MgZnSSe (P3m1) by HSE06 -> theoretical electronic band gap 2.89 eV
Y2PCl3 (P4/mmm) by PBEsol -> theoretical electronic band gap 0.00 eV
GeSiO4 (Ima2) by PBEsol -> theoretical electronic band gap 4.11 eV
Sr3ZrTi2O9 (Cmmm) by PBE+U -> theoretical electronic band gap 2.45 eV
cubic strontium titanium oxide, +2.4% (001) biaxial strain by HSE06 -> theoretical electronic band gap 3.00 eV [expt.: unstrained SrTiO3 (Pm-3m): band gap = 3.2 eV (298 K)]
tungsten(VI) sulfide (Pm-3m) by TPSS -> theoretical electronic band gap 0.00 eV
magnesium telluride (Fm-3m), +0.5% (001) biaxial strain by HSE06@PBE -> theoretical electronic band gap 1.05 eV [expt.: unstrained MgTe (phase not stated): band gap = 3.49 eV]
AlP (P63mc), on the lattice of AlAs by HSE06 -> theoretical electronic band gap 2.79 eV [expt.: unstrained AlP (phase not stated): band gap = 2.45 eV (approximate)]